Calculated properties

RhH(PF3)2 adsorbed on Al/Rh-terminated RhAl(110); rev-vdW-DF2; q_ads (Bader): -0.85 e; ΔΦ (after minus before adsorption) at one adsorbate per 1.01 nm²: 0.24 eV; highest unscaled harmonic adsorbate frequency ω_max: 1334 1/cm
CF3COOH adsorbed on bare monoclinic WO3(001), coverage 0.92 per nm², intact; r2SCAN+rVV10; adsorbate net charge from Bader analysis: 0.02 e; adsorption-induced change in vacuum level, ΔE_vac: -0.26 eV